{"formula": "Al₄NiBa", "sg": "Cmcm", "xc": "r²SCAN", "D_calc [g/cm³]": 4.18, "energy above the convex hull of competing phases [meV/atom]": 179, "cohesive energy [eV/atom]": 3.77, "N(E_F) [per eV per atom]": 0.36}
{"formula": "AgYBaTe₃", "sg": "Cmcm", "xc": "r2SCAN+rVV10", "D_calc [g/cm³]": 6.19, "energy above the convex hull of competing phases [meV/atom]": -32, "cohesive energy [eV/atom]": 4.37}
{"formula": "Ir₂Ba₃O₉", "sg": "R-3m", "xc": "r²SCAN", "D_calc [g/cm³]": 7.98, "energy above the convex hull of competing phases [meV/atom]": 10, "cohesive energy [eV/atom]": 5.18}
{"formula": "BeY₂O₄", "sg": "Pnma", "xc": "r2SCAN+rVV10", "D_calc [g/cm³]": 4.63, "energy above the convex hull of competing phases [meV/atom]": 29, "cohesive energy [eV/atom]": 7.04}